Simulation summary

Zr4BiSbP2 (space group P-6m2, hexagonal) was studied in DFT (r2SCAN), where its field gradient Vzz (Bi) equals -15.8 ×10²¹ V/m², its field gradient's asymmetry (Bi) equals 0.00, its quadrupole coupling size (Bi) equals 161 MHz, its highest NQR line (Bi) equals 26.8 MHz, its field gradient Vzz (Sb) equals -5.87 ×10²¹ V/m² and its field gradient's asymmetry (Sb) equals 0.00.
BaSc2F8 (space group C2, monoclinic) was studied in DFT (r2SCAN), where its hole mass (at 2° from the normal to the bc plane) equals 5.9 m_e, its hole mass (at 2° from c) equals 23 m_e and its hole mass (along b) equals 24 m_e.
Within r2SCAN+U+rVV10, K3AgMn2Cl8 (space group P-3m1, trigonal) is found to have a hole mass (in the ab plane) of 1.9 m_e.
Within DFT (r2SCAN), Ti4W2C3S3 (space group C2/c, monoclinic) is found to have a states at the Fermi level per eV per atom of its element (Ti 3d) of 0.61, a states at the Fermi level per eV per atom of its element (W 5d) of 0.53, a states at the Fermi level per eV per atom of its element (C 2p) of 0.056 and a states at the Fermi level per eV per atom of its element (S 3p) of 0.087.